Calculated properties

HSE12s run on Al6Ni5Pt (Pmmm, #47), neutral O at an interstitial site (O_i), 24-atom cell finished: density of states within about 0.4 eV of the Fermi energy = 0.253 states/eV per atom
LDA run on Cr5CuSe8 (I-4m2, #119), Zn-on-Cr substitution (Zn_Cr) (4-fold site), 1 in 10 finished: density of states within about 0.4 eV of the Fermi energy = 0.332 states/eV per atom, DOS spin polarization near E_F = 70.85 %, net magnetic moment of the simulation cell (spin only) = 25.97 μB, maximum atom-resolved spin moment = 3.180 μB
r2SCAN+D3(BJ)-ATM run on VZrSb (I4/mmm, #139) finished: density of states within about 0.2 eV of the Fermi energy = 0.559 states/eV per atom
PBEsol run on Mo3RuIrPt (Amm2), neutral Mo-on-Ir antisite (site 1 of 2), 36-atom cell finished: density of states within about 0.4 eV of the Fermi energy = 0.788 states/eV per atom